When a neutral Sc-on-Cu antisite in ScCuZnAl (F-43m) (relative to the pure elements, supercell of 32 atoms) is calculated with HSE (remark: doubtful: it includes the strain energy of another functional's geometry), the formation energy is 2.17 eV.

We ran optB88-vdW on the CoAuIn3 (11-20) surface (P3m1) (d_slab = 6.7 Å) and found that its work function is 4.34 eV.

When Sb4SiSe4S4 (Imm2) is calculated with GGA-PBEsol, the shear modulus (Hill average) is 6.44 GPa, the Young's modulus (Hill average) is 18.27 GPa, the highest zone-centre vibration of the computed cell is 478.2 cm⁻¹, the median energy of the optical transitions is 3.175 eV, the energy of mixing from Sb4SiSe8 and Sb4SiS8 in the F-43m structure is 3.997 meV/atom and the Poisson's ratio (Hill average) is 0.418.

When the CaCo4Sn6 (0 0 1) surface (I-42m) (d_slab = 9.3 Å) is calculated with HSE, the work function is 4.51 eV.

We ran SOGGA on Cu4Al2InGaO8 (C2/m) and found that its mean electron effective mass is 0.56 electron masses.

We ran GGA-PBEsol on a neutral Rh vacancy defect in YRh2Zn3 (P6/mmm) (relative to the pure elements, supercell of 36 atoms) and found that its formation energy is 1.51 eV.

When P substituting for Sb in famatinite Cu3SbS4 (I-42m) (1 in 4) is calculated with r²SCAN, the density of states within about 0.4 eV of the Fermi level is 0.190 states/eV per atom.

When CsBrF2 (P63/mmc) is calculated with r²SCAN, the volume is 31.0 Å³ per atom.

When Ir incorporated on the Ge sublattice (site 1 of 2) in germanium disulphide (Fdd2) (16.7% Ir doping) is calculated with DFT-LDA, the calculated gap between filled and empty levels is 0.079 eV.

When the (100) surface of YScSb2 (Pmmn) (8.4 Å film) is calculated with r²SCAN, the density of states within about 0.2 eV of the Fermi level is 0.159 states/eV per atom.

We ran r²SCAN on BaAu4As2 (C2/m) and found that its density of states within about 0.2 eV of the Fermi level is 0.254 states/eV per atom.

When Si substituting for Al in YAlGeO5 (Pbam) (1 in 4) is calculated with r²SCAN-L, the calculated widest gap near the Fermi level is 3.486 eV and the calculated gap between filled and empty levels is 0.000 eV.

We ran HSE on wurtzite aluminium arsenide and found that its mean electron effective mass is 0.30 electron masses. Experimentally, AlAs (zincblende, F-43m) has an electron mass of 0.35 m_e (300 K).

We ran GGA-PBEsol on Ge incorporated on the Sn sublattice in hexagonal Mn3Sn (substitution level 1/6) and found that its density of states within about 0.4 eV of the Fermi level is 1.253 states/eV per atom, its spin polarisation near the Fermi level is 32.18 %, its net spin moment of the cell is 29.34 μB and its largest spin moment on one atom is 1.724 μB.

We ran GGA-PBEsol on the (110) surface of RhPtNiAl3 (P4mm) (6.2 Å film) and found that its density of states within about 0.2 eV of the Fermi level is 0.473 states/eV per atom.

When the V4Mo5 (1 1 0) surface (I4/mmm) (d_slab = 12.9 Å) is calculated with r²SCAN, the mean distance to the nearest neighbour is 2.604 Å, the distance between the film's outermost nuclei is 10.74 Å and the shortest distance between two atoms is 2.548 Å.